GGA-PBE gives the ZrTi$_3$VN$_5$(110) surface (I4mm, No. 107) (6.5 Å thick layer) a mean distance to the nearest neighbour of 2.049 Å, a distance between the film's outermost nuclei of 4.630 Å and a shortest distance between two atoms of 1.902 Å.